Q: What does r²SCAN give for LaPt3Ge [P4mm]?
A: The elastic stiffness coefficient c33 is 216.7 GPa, the elastic stiffness coefficient c44 is 57.37 GPa, the ν_H is 0.325, the longitudinal sound speed in the polycrystalline material is 3.944 km/s, the transverse wave speed c_T in a polycrystalline solid is 2.009 km/s and the elastic-constant Debye temperature T_D is 249.6 K.

Q: What does r²SCAN give for trigonal Sc3Sb2Te [P-3m1]?
A: The elastic stiffness coefficient c33 is 107.1 GPa, the elastic stiffness coefficient c44 is 54.22 GPa, the ν_H is 0.244, the longitudinal sound speed in the polycrystalline material is 4.741 km/s, the transverse wave speed c_T in a polycrystalline solid is 2.758 km/s and the elastic-constant Debye temperature T_D is 309.4 K.

Q: What does r²SCAN give for TaPt6Pb [P4/mmm]?
A: The elastic stiffness coefficient c33 is 271.0 GPa, the elastic stiffness coefficient c44 is 25.52 GPa, the ν_H is 0.393, the longitudinal sound speed in the polycrystalline material is 3.735 km/s, the transverse wave speed c_T in a polycrystalline solid is 1.565 km/s and the elastic-constant Debye temperature T_D is 207.1 K.

Q: What does r²SCAN give for tetragonal YScS [P4/nmm]?
A: The elastic stiffness coefficient c33 is 149.9 GPa, the elastic stiffness coefficient c44 is 63.61 GPa, the ν_H is 0.214, the longitudinal sound speed in the polycrystalline material is 5.887 km/s, the transverse wave speed c_T in a polycrystalline solid is 3.552 km/s and the elastic-constant Debye temperature T_D is 430.2 K.

Q: What does HSE06 give for rhombohedral FrCrS2 [R-3m]?
A: The elastic stiffness coefficient c33 is 112.7 GPa, the elastic stiffness coefficient c44 is 31.24 GPa, the largest local magnetic moment (spin contribution) is 3.099 μ_B, the ν_H is 0.232, the longitudinal sound speed in the polycrystalline material is 4.195 km/s and the transverse wave speed c_T in a polycrystalline solid is 2.478 km/s.

Q: What does rVV10 give for rhombohedral CoSnBi [R-3m]?
A: The elastic stiffness coefficient c33 is 58.29 GPa, the elastic stiffness coefficient c44 is 30.52 GPa, the ν_H is 0.335, the longitudinal sound speed in the polycrystalline material is 3.134 km/s, the transverse wave speed c_T in a polycrystalline solid is 1.562 km/s and the elastic-constant Debye temperature T_D is 183.4 K.

Task: estimate the rVV10 result for rhombohedral Ga3N2As [R32].
Answer: elastic stiffness coefficient c33 21.16 GPa, elastic stiffness coefficient c44 1.20 GPa and ν_H 0.319

Task: estimate the PBEsol result for trigonal ordered Mg0.5Hg0.25Cd0.25Te [P3m1].
Answer: elastic stiffness coefficient c33 62.61 GPa, elastic stiffness coefficient c44 10.14 GPa, ν_H 0.358, longitudinal sound speed in the polycrystalline material 3.209 km/s, transverse wave speed c_T in a polycrystalline solid 1.510 km/s and elastic-constant Debye temperature T_D 156.2 K

Task: estimate the PBEsol result for tetragonal Na2MgH4 [I4/mmm].
Answer: elastic stiffness coefficient c33 59.37 GPa, elastic stiffness coefficient c44 25.20 GPa, ν_H 0.201, longitudinal sound speed in the polycrystalline material 6.611 km/s, transverse wave speed c_T in a polycrystalline solid 4.045 km/s and elastic-constant Debye temperature T_D 576.4 K

Q: What does r²SCAN give for tetragonal TaW6Ru [P4/mmm]?
A: The elastic stiffness coefficient c33 is 476.9 GPa, the elastic stiffness coefficient c44 is 133.3 GPa, the ν_H is 0.310, the longitudinal sound speed in the polycrystalline material is 5.139 km/s, the transverse wave speed c_T in a polycrystalline solid is 2.697 km/s and the elastic-constant Debye temperature T_D is 357.4 K.

Q: What does BEEF-vdW give for tetragonal WCo2Ni [P4/mmm]?
A: The elastic stiffness coefficient c33 is 375.2 GPa, the elastic stiffness coefficient c44 is 168.3 GPa, the ν_H is 0.282, the longitudinal sound speed in the polycrystalline material is 5.842 km/s, the transverse wave speed c_T in a polycrystalline solid is 3.219 km/s and the elastic-constant Debye temperature T_D is 469.0 K.

Task: estimate the PBEsol result for tetragonal SrPt3B [P4mm].
Answer: elastic stiffness coefficient c33 230.9 GPa, elastic stiffness coefficient c44 37.84 GPa, ν_H 0.362, longitudinal sound speed in the polycrystalline material 4.075 km/s, transverse wave speed c_T in a polycrystalline solid 1.896 km/s and elastic-constant Debye temperature T_D 251.5 K

Task: estimate the PBEsol result for Si [P43212].
Answer: elastic stiffness coefficient c33 112.6 GPa, elastic stiffness coefficient c44 62.64 GPa, ν_H 0.189, estimated Vickers hardness (empirical correlation) 9.087 GPa, longitudinal sound speed in the polycrystalline material 7.756 km/s and transverse wave speed c_T in a polycrystalline solid 4.804 km/s
In experiments on Si (Fd-3m), the longitudinal speed of sound is 8.929 km/s (298 K, quasi-isotropic) and the transverse speed of sound is 5420 m/s (average value). In experiments on Si (cubic, Fd-3m), the Knoop hardness is 1150 kgf/mm² (298 K). In experiments on Si (diamond cubic, Fd-3m), the Poisson's ratio is 0.28 (300 K, (100) orientation).

Q: What does PBEsol give for tetragonal Sc4CAs2 [I4/mmm] (on the lattice of Sc4CSb2)?
A: The elastic stiffness coefficient c33 is 99.01 GPa, the elastic stiffness coefficient c44 is 34.03 GPa, the ν_H is 0.164, the longitudinal sound speed in the polycrystalline material is 5.211 km/s, the transverse wave speed c_T in a polycrystalline solid is 3.303 km/s and the elastic-constant Debye temperature T_D is 396.8 K.

Task: estimate the PBEsol result for tetragonal Ti2Ni4SnGa [P4/mmm].
Answer: elastic stiffness coefficient c33 208.3 GPa, elastic stiffness coefficient c44 51.66 GPa, ν_H 0.361, longitudinal sound speed in the polycrystalline material 5.431 km/s, transverse wave speed c_T in a polycrystalline solid 2.530 km/s and elastic-constant Debye temperature T_D 358.3 K

Task: estimate the HSE06 result for trigonal La3In2Ga [P-3m1].
Answer: elastic stiffness coefficient c33 113.9 GPa, elastic stiffness coefficient c44 25.23 GPa, ν_H 0.274, longitudinal sound speed in the polycrystalline material 3.666 km/s, transverse wave speed c_T in a polycrystalline solid 2.044 km/s and elastic-constant Debye temperature T_D 219.1 K

Q: What does HSE06 give for LaBiCu2O4 [P-3m1]?
A: The elastic stiffness coefficient c33 is 187.5 GPa, the elastic stiffness coefficient c44 is 11.34 GPa, the ν_H is 0.380, the longitudinal sound speed in the polycrystalline material is 4.650 km/s, the transverse wave speed c_T in a polycrystalline solid is 2.046 km/s and the elastic-constant Debye temperature T_D is 264.1 K.

Q: What does rev-vdW-DF2 give for HgGeSe [P3m1]?
A: The elastic stiffness coefficient c33 is 19.20 GPa, the elastic stiffness coefficient c44 is 10.66 GPa, the ν_H is 0.334, the longitudinal sound speed in the polycrystalline material is 1.938 km/s, the transverse wave speed c_T in a polycrystalline solid is 0.967 km/s and the elastic-constant Debye temperature T_D is 109.5 K.

Task: estimate the PBEsol result for TaCo3B2 [P6/mmm].
Answer: elastic stiffness coefficient c33 473.4 GPa, elastic stiffness coefficient c44 203.3 GPa, ν_H 0.258, longitudinal sound speed in the polycrystalline material 7.041 km/s, transverse wave speed c_T in a polycrystalline solid 4.024 km/s and elastic-constant Debye temperature T_D 626.6 K

Task: estimate the N12 result for rhombohedral Ca2AuP [R3m].
Answer: elastic stiffness coefficient c33 58.73 GPa, elastic stiffness coefficient c44 17.62 GPa, ν_H 0.294, longitudinal sound speed in the polycrystalline material 3.627 km/s, transverse wave speed c_T in a polycrystalline solid 1.958 km/s and elastic-constant Debye temperature T_D 219.6 K

Task: estimate the HSE06 result for rhombohedral Cu3S2Se [R3m].
Answer: elastic stiffness coefficient c33 127.9 GPa, elastic stiffness coefficient c44 15.46 GPa, ν_H 0.440, longitudinal sound speed in the polycrystalline material 4.244 km/s, transverse wave speed c_T in a polycrystalline solid 1.394 km/s and elastic-constant Debye temperature T_D 179.2 K

Task: estimate the r²SCAN result for tetragonal LaKF4 [P4/mmm] (on the lattice of LaAgF4).
Answer: elastic stiffness coefficient c33 104.0 GPa, elastic stiffness coefficient c44 26.74 GPa, ν_H 0.326, longitudinal sound speed in the polycrystalline material 5.359 km/s, transverse wave speed c_T in a polycrystalline solid 2.723 km/s and elastic-constant Debye temperature T_D 361.6 K

Q: What does PBEsol give for rhombohedral CdH12TeO9 [R3] (on the lattice of MgH12TeO9)?
A: The elastic stiffness coefficient c33 is 79.83 GPa, the elastic stiffness coefficient c44 is 8.24 GPa, the ν_H is 0.387, the longitudinal sound speed in the polycrystalline material is 4.719 km/s, the transverse wave speed c_T in a polycrystalline solid is 2.028 km/s and the elastic-constant Debye temperature T_D is 333.7 K.

Q: What does PBEsol give for W2RuPt9 [P4/mmm]?
A: The elastic stiffness coefficient c33 is 401.2 GPa, the elastic stiffness coefficient c44 is 141.3 GPa, the ν_H is 0.335, the longitudinal sound speed in the polycrystalline material is 4.664 km/s, the transverse wave speed c_T in a polycrystalline solid is 2.324 km/s and the elastic-constant Debye temperature T_D is 315.2 K.